Calculated properties

- monoclinic Ni2PdSi4 (Cm, #8): LDA (VWN) (remark: doubtful: it includes the strain energy of another functional's geometry) energy of mixing from Pd3Si4 and Ni3Si4 in the C2/m structure 38.93 meV/atom